{"compound": "HfZr3Mo2Si4", "space_group": "Amm2", "system": "+2% biaxial strain in the (001) plane", "method": "HSE12", "calculated bandgap [eV]": 0.00}
{"compound": "In3GaP3Bi", "space_group": "Cm", "method": "PET-OMAD-S (machine-learned potential)", "heat of formation [eV atom⁻¹]": -0.10}